Simulation summary

[MACE-MPA-0 (machine-learned potential)] BrClILa [P-1], m/n superlattice, m = 2, n = 2: volume = 33.2 Å³/atom